DFT results

MgPd5Al4 in P4/mmm, biaxially strained by -1% in the (100) plane by r2SCAN => c 15.41 Å, ρ 7.633 g/cm3, average nearest-neighbor distance ⟨dNN⟩ 2.629 Å, minimum first-shell coordination distance d_min of Mg 2.781 Å, distance from magnesium to the furthest atom in its first coordination sphere 3.165 Å, ε⊥ (normal to the (100) plane) 1.298 %